Calculated properties

Sc(C2H5)Cl2 adsorbed on Al/Sc-terminated Al3Sc(111); rev-vdW-DF2; shortest bond from adsorbate Sc to surface Al 2.81 Å; shortest bond from adsorbate Sc to surface Sc 3.55 Å; shortest bond from adsorbate C to surface Sc 2.58 Å; shortest bond from adsorbate H to surface Sc 2.24 Å; shortest bond from adsorbate Cl to surface Sc 2.57 Å; longest Sc-C bond length within the adsorbate 2.71 Å